Computed values

HSE06 on r²SCAN geometries predicts that an O atom (bonded to 3 In and 1 Zn; 3.23 Å from the defect) at an O vacancy (charge +2; the missing O was bonded to 2 In and 1 Zn; nearest metals In at 2.2 Å, In at 2.4 Å, Zn at 2.6 Å, Zn at 3.7 Å and Zn at 3.7 Å) in low-density non-crystalline InGaZnO<sub>4</sub> (mass density 5.53 g/cm³) (remark: such values missed their lab check; a learned potential made the glass) has a ¹⁷O C_Q of -1.39 MHz.